Calculations on AlH2Br* dissociation to AlHBr* + H* at the (110) surface of molybdenum with r²SCAN+rVV10//rev-vdW-DF2 (remark: the same calculation in rev-vdW-DF2 missed its lab check) yield an activation barrier from the adsorbed reactant of 0.02 eV and an energy of the transition state relative to the gas-phase reactant of -3.47 eV. Calculations on an isolated pair of neutral V and Cu atoms (lowest electronic state found) with scalar-relativistic r²SCAN yield a highest occupied orbital energy (0.2 Å apart) of -4.41 eV, a highest occupied orbital energy (0.25 Å apart) of -5.52 eV, a highest occupied orbital energy (0.3 Å apart) of -5.13 eV, a highest occupied orbital energy (0.35 Å apart) of -5.47 eV, a highest occupied orbital energy (0.4 Å apart) of -5.56 eV and a highest occupied orbital energy (0.45 Å apart) of -5.34 eV. With transition-state theory on optB88-vdW//r²SCAN+rVV10, we obtain for imidazole adsorbed on methylated a-SiO2 (SiOCH model) with 2.8 Si-CH3 and 1.4 OH per nm² (A = 1.45 nm² per cell) (remark: not checked against measurements; one patch of a glass that a learned potential made; the slab may have a lower form) a Arrhenius activation energy of molecular desorption (250 °C) of 1.11 eV, a log10 of the rate constant of molecular desorption in s⁻¹ (150 °C) of 4.3, a log10 of the rate constant of molecular desorption in s⁻¹ (250 °C) of 6.8, a log10 of the rate constant of molecular desorption in s⁻¹ (350 °C) of 8.5 and a log10 of the rate constant of molecular desorption in s⁻¹ (450 °C) of 9.8. With LAK on r²SCAN geometries, we obtain for a Zn atom (bonded to 4 O and 1 H; to 4 O without the defect; 1.73 Å from the defect) at interstitial H (charge -1; as H on metal; nearest metals Zn at 1.7 Å, Zn at 1.7 Å, Zn at 2.6 Å, In at 3.0 Å and Zn at 3.1 Å) in amorphous In-Zn oxide (In:Zn = 1:3) (remark: such values missed their lab check; a learned potential made the glass; usually not the lowest form at this charge; includes a lasting rearrangement of the glass) a quadrupole coupling C_Q of ⁶⁷Zn of 18.6 MHz. With r²SCAN on r²SCAN+rVV10 geometries, we obtain for C on the N site at the 180° domain boundary on the (21-30) plane in wurtzite AlN (inversion domain boundary (IDB*) stepping via migration of its kinks, kink spacing 2½ cells, -2% biaxial strain normal to the polar axis, q = -1, 81 Å² of wall per defect) (remark: not checked against measurements; uncorrected for its images' field, which can attract the wall) a binding energy to the wall (positive if they attract) of 0.015 eV and a size of its energy difference between the two domains of 0.000 eV. With PBE0-D3(BJ)/SMD//B3LYP-D4, we obtain for aqueous Si-N bond rupture in the Si(OSiH3)2(NH2)-NHSiH3 cluster model of Si oxynitride with H3PO4 as the etching species (plus 3 explicit H2O, etchant conc. 1 M, proceeding associatively) (remark: this method missed its lab check; probably overstates the barrier, as another protonated group would leave first; ωB97M-V's Si-N barriers are far below those from measured etch rates) a Gibbs energy barrier at 25 °C (largest rise from the reactants or any minimum reached first) of 23.9 kJ/mol and a log10 of the Eyring rate per bond in s⁻¹ (25 °C, 1 mol/L of etchant) of 8.6. Calculations on a zero-bias junction of w-Al0.67Sc0.33N(0001) with Ti-terminated TiN(111) on both sides (8 cation planes thick, ordered alloy with zigzag chains of the rarer cation, rock-salt TiN strained to fit the film, abrupt single-domain model, with 2/3 N added for each outermost cation at its top interface, polarized toward the top interface) with r²SCAN+rVV10 (remark: not checked against measurements; the electrode is strained by up to 5.6%) yield an out-of-plane zero-field polarization of the structure in the film's middle (counted from the layered hexagonal structure) of 111.7 μC/cm², an electric displacement field in the film's middle of 115.0 μC/cm² and an out-of-plane strain in the film's middle (relative to the bulk at the same in-plane lattice) of 0.7 %. Calculations on interstitial Ta in 1T-HfS2 (P-3m1) with HSE06 (remark: a lower state may be missing; a less sure level; unreliable, as a larger cell changes the relaxation energy greatly; this method missed its lab check on levels) yield a relaxation energy (hole capture at charge +2) of 0.34 eV. Calculations on a Ga atom (bonded to 5 O; 3.40 Å from the defect) at interstitial H (charge +1; as a hydroxyl; nearest metals Ga at 2.4 Å, Ga at 2.5 Å, Ga at 2.7 Å, Ga at 3.1 Å and Ga at 3.3 Å) in a-Ga2O3 with r²SCAN (remark: such values missed their lab check; a learned potential made the glass; includes a lasting rearrangement of the glass) yield a quadrupole coupling C_Q of ⁷¹Ga of 17.7 MHz and a field-gradient asymmetry η of 0.65. With ωB97X-D3(BJ), we obtain for gaseous ZrMeF2⁺ (singlet, cation of: difluoro(methyl)zirconium) a Hirshfeld charge on the Zr atom of 1.36 e, a Hirshfeld charge on the methyl ligand of 0.01 e and a Hirshfeld charge on each F atom of -0.18 e. Calculations on a substrate-free layer, 0.67 nm thick, parallel to the (110) plane of rhodium metal (Fm-3m) (slab of 5 atomic layers, ordered F adlayer (9.8 atoms/nm²) on the top surface) with r²SCAN (remark: not checked against measurements; magnetic here, unlike the bulk, perhaps spuriously) yield an adsorption energy per F atom (against ½ F2, negative if bound, without zero-point energy) of -2.69 eV. With ωB97M-V/SMD//B3LYP-D4 with 12 explicit outer waters and a learned potential's vibrations, we obtain for the aqueous conversion of [Ru(C4H13N3)(H2O)3]³⁺ (octahedral, doublet, ligand bound by 3 amine N) to [Ru(C4H14N3)(OH)(H2O)3]³⁺ (octahedral, doublet, ligand bound by 2 amine N, protonated at amine N) (balanced by liquid water; ligand, in any protonation state: diethylenetriamine) (remark: not checked against measurements; unsure by about 10 kJ/mol) a standard Gibbs energy change at 25 °C of 28.0 kJ/mol. Calculations on the aqueous cleavage of the Si-O bond of Si(OSiH3)2F-OSiH3 (a cluster model of SiO2) by water (helped by NH4⁺) (plus 3 explicit H2O, etchant conc. 1 M, proceeding associatively) with LC-ωPBE-D3(BJ)/SMD//B3LYP-D4 (remark: this method missed its lab check) yield a Gibbs energy of the reactant complex relative to the separated reactants (25 °C) of 35.5 kJ/mol, a Gibbs energy of the first transition state relative to the separated reactants (Si-O forms, 25 °C) of 56.9 kJ/mol, a Gibbs energy of the first intermediate relative to the separated reactants (adduct, 25 °C) of 45.5 kJ/mol, a Gibbs energy of the second intermediate relative to the separated reactants (adduct, 25 °C) of 63.2 kJ/mol, a Gibbs energy of the third intermediate relative to the separated reactants (adduct, 25 °C) of 63.2 kJ/mol and a Gibbs energy of the product complex relative to the separated reactants (25 °C) of 34.9 kJ/mol. With rev-vdW-DF2, we obtain for AlF2I on the mixed aluminum/cobalt-terminated CoAl (110) surface (remark: a pose with a barely broken bond is lower; some starts fell apart, so it may be short-lived) a zero-point energy change on adsorption of 0.02 eV, a net Bader charge on the adsorbate of -0.41 e, a work function change on adsorption (one adsorbate per 0.91 nm²) of 0.55 eV and a highest harmonic wavenumber of the adsorbate of 520 cm-1. With r²SCAN, we obtain for an O atom (bonded to 2 In and 1 Ga; 2.95 Å from the defect) at interstitial H (charge -1; as a hydroxyl; nearest metals Ga at 2.4 Å, Zn at 2.7 Å, In at 2.7 Å, Ga at 2.9 Å and Ga at 3.0 Å) in a-InGaZnO4 (remark: such values missed their lab check; a learned potential made the glass; metals trap two of the electrons, and in HSE06 such forms are almost never as stable as charge +1; includes a lasting rearrangement of the glass) a quadrupole coupling C_Q of ¹⁷O of 4.83 MHz and a field-gradient asymmetry η of 0.71. With rev-vdW-DF2 with HSE06 band edges, we obtain for the hydrogen interstitial (H_i) in ordered Ge0.25Si0.75 (P-4m2) (chemically ordered alloy, elemental reservoirs (Δμ_i = 0 for all species)) (remark: a lower state may be missing; not checked against measurements) a formation energy with Fermi level in mid gap of 1.38 eV and a most stable charge with Fermi level in mid gap of -1 e. With scalar-relativistic MP2, we obtain for an isolated system of one neutral chromium atom and one neutral germanium atom (ΔE = E_pair − ΣE_atom, lowest electronic state identified) (remark: not checked against measurements) an interaction energy (1.2 Å apart) of 38.43 eV, an interaction energy (1.3 Å apart) of 25.78 eV, an interaction energy (1.4 Å apart) of 16.34 eV, an interaction energy (1.5 Å apart) of 10.28 eV, an interaction energy (1.6 Å apart) of 6.312 eV and an interaction energy (1.8 Å apart) of 1.979 eV. Calculations on the aqueous cleavage of the Si-O bond of Si(OH)3-OSi(OH)3 (a cluster model of SiO2) by water (helped by acetic acid) (3 further explicit waters, etchant at 1 mol/L, associative path) with PBE0-D3(BJ)/SMD//B3LYP-D4 (remark: this method missed its lab check) yield a Gibbs energy barrier at 25 °C (largest rise from the reactants or any minimum reached first) of 81.1 kJ/mol and a log10 of the Eyring rate per bond in s⁻¹ (25 °C, 1 mol/L of etchant) of -1.4. With LAK on r²SCAN geometries, we obtain for an O atom (bonded to 4 In; 3.22 Å from the defect) at an O vacancy holding two H (charge +2; as one H on metal and a hydroxyl; the missing O was bonded to 3 In; nearest metals In at 1.8 Å, In at 2.5 Å, In at 2.7 Å, Zn at 3.3 Å and In at 3.5 Å) in amorphous In-Ga-Zn oxide (In:Ga:Zn = 3:1:1) (remark: such values missed their lab check; a learned potential made the glass) a quadrupole coupling C_Q of ¹⁷O of -2.02 MHz. Calculations on bis(ethylcyclopentadienyl)ruthenium adsorbed on a full inhibitor layer of butanethiol (bound by BuSH + OH* → C4H9S* + H2O; 5.6 per nm²), less one molecule per cell, on model native oxide of Cu: Cu2O(100), bridging OH coverage 5.6 per nm² (1.43 nm² surface unit cell, gas-phase pressure of 10 Pa) with transition-state theory on rev-vdW-DF2//r²SCAN+rVV10 (remark: not checked against measurements; with estimated vibrations) yield a log10 of the equilibrium fractional coverage by the intact molecule, ignoring reactions (250 °C) of -9.3. With detailed balance with unit sticking on rev-vdW-DF2, we obtain for Zn(iPr-amd)(C2H5) adsorbed on Cu(111) (iPr-amd: N,N'-diisopropylacetamidinate) (remark: this method missed its lab check on binding energies; some starts fell apart, so it may be short-lived) a log10 of the desorption rate constant in s⁻¹ (200 °C) of 4.8, a log10 of the desorption rate constant in s⁻¹ (300 °C) of 7.5 and a log10 of the desorption rate constant in s⁻¹ (400 °C) of 9.3. With HSE06, we obtain for the phosphorus interstitial (P_i) in monoclinic arsenic selenide a distance from the P atom to its nearest neighbour, Se (charge +3) of 2.25 Å, a distance from the P atom to its nearest neighbour, Se (charge +1) of 2.25 Å, a distance from the P atom to its nearest neighbour, Se (charge -1) of 2.22 Å and a distance from the P atom to its nearest neighbour, Se (charge -3) of 2.31 Å. With DD-RSH-CAM, we obtain for the chromium interstitial (Cr_i) in magnesium aluminate spinel (remark: a lower state may be missing; the carriers may be the host's own; a charge may not be stable; this method missed its lab check) a highest stable charge of 4 e. With r²SCAN+rVV10, we obtain for the etch step *OH + *OH → *O + H2O(g) (H2O forming from OH and a neighbouring OH; once the site has reacted with 2 HF) on clean α-Al2O3(0001) (surface area of 1.37 nm² per cell) (remark: not checked against measurements; a better way to the gas may need less; the initial surface may have a lower form) an overall barrier (largest rise from any state to a later one, desorption included) of 2.92 eV. Calculations on an In atom (with a share of the trapped electrons; neighbours O at 2.15, 2.21, 2.23, 2.24 and 2.30 Å; nearest metal In at 2.90 Å; 4.12 Å from the defect) at interstitial H (charge -1; as a hydroxyl; nearest metals In at 2.6 Å, In at 2.6 Å, In at 2.7 Å, Ga at 2.8 Å and In at 2.8 Å) in amorphous 2:2:1 indium-gallium-zinc oxide with r²SCAN ΔSCF (remark: not checked against measurements; a learned potential made the glass; it may ionize in a larger cell; metals trap two of the electrons, and in HSE06 such forms are almost never as stable as charge +1; without the cell's charged background, about 0.2 eV higher per unit of positive charge) yield a core-level In 3d binding-energy shift (relative to its element's mean in the defect-free film) of -0.54 eV. Calculations on CsCl-type AgCd (structure optimized with r2SCAN) with LAK + Boltzmann transport with a constant mean free path (remark: not checked against measurements; the lattice has imaginary phonons at 295 K in one or more functionals) yield a transverse orbital magnetoresistance Δρ/ρ (averaged over three axes, with field times mean free path at 100 T nm) of 0.72 %, a transverse orbital magnetoresistance Δρ/ρ (averaged over three axes, with field times mean free path at 1000 T nm) of 18 %, a longitudinal orbital magnetoresistance Δρ/ρ (averaged over three axes, with field times mean free path at 100 T nm) of 0.18 % and a longitudinal orbital magnetoresistance Δρ/ρ (averaged over three axes, with field times mean free path at 1000 T nm) of 6.7 %. With B2GP-PLYP-D3(BJ)//ωB97X-D3(BJ), we obtain for the gas-phase ion-pair formation e⁻ + Hf(NEt2)3 → Hf(NEt2)2⁺ (rearranged) + NEt2⁻ + e⁻ (remark: not checked against measurements) a thermochemical threshold energy at 0 K of 8.43 eV. With RPBE//r²SCAN+rVV10, we obtain for the etch step (*N)2SiF2 + HF(g) → (*N)SiF3 + *NH (HF breaking the Si-N back bond; once the site has reacted with 1 HF; the site also has a dative bond to *NH2) on β-Si3N4(0001) slab covered with 6.0 F/nm² and 6.0 NH/nm² (simulation cell of 1.50 nm²) (remark: not checked against measurements; other bonds change too) a reaction energy (from the separated reactants to the product) of -1.55 eV and a reaction energy (from the separated reactants to the product, at the best site found) of -1.56 eV. With optB88-vdW//rev-vdW-DF2, we obtain for the reaction CH3CHC* → CH2CHC* + H* on Mo/N-terminated β-Mo2N(001) (remark: the same calculation in rev-vdW-DF2 missed its lab check) an activation barrier from the adsorbed reactant of 0.81 eV. With r²SCAN, we obtain for polar orthorhombic (Pca21) HfO2 with Mg on 6.25% of the cation sites and compensating vacancies on 3.12% of the O sites (stress-free, one quasi-random Hf30Mg2O62 cell, uniform polarization reversal with the polar and spacer layers swapping roles) (remark: the same calculation in r2SCAN+rVV10 missed its lab check; another path to the same state is lower; real films switch at far lower fields) an intrinsic coercive field from the path's steepest slope (forward) of 16.3 MV/cm and an intrinsic coercive field from the path's steepest slope (backward) of 13.2 MV/cm. Calculations on a short-circuited TiN(111)/Hf0.5Zr0.5O2(001)/TiN(111) capacitor with a polar Pca2_1 film and Ti-terminated electrodes (8 cation planes thick, ordered alloy, rock-salt TiN strained to fit the film, abrupt single-domain model, polarization counted from cubic fluorite, with 1/6 O removed for each outermost cation at its top interface, polarized away from the top interface) with LDA on r²SCAN+rVV10 geometries (remark: the same calculation in HSE06 missed its lab check; the film became distorted at an interface) yield an electron barrier (interface that the polarization points away from) of 0.64 eV, an electron barrier (interface that the polarization points toward) of 0.42 eV, a hole barrier (interface that the polarization points away from) of 3.31 eV and a hole barrier (interface that the polarization points toward) of 3.53 eV. With r²SCAN+rVV10, we obtain for a free-standing (010) slab of nonpolar orthorhombic (Pbcn) Hf0.5Zr0.5O2 with 2 cation layers (Miller indices referred to a 4.9 × 5.7 × 5.2 Å cell, alternating Hf and Zr planes, clean surface) (remark: not checked against measurements; it may have no barrier to the lower form; only metastable) a mean bond length of O bound to 2 cations (at the face with the higher vacuum level) of 1.99 Å, a mean Bader charge of O bound to 2 cations (at the face with the higher vacuum level) of -1.25 e, a mean bond length of O bound to 3 cations (at the face with the higher vacuum level) of 2.07 Å and a mean Bader charge of O bound to 3 cations (at the face with the higher vacuum level) of -1.28 e.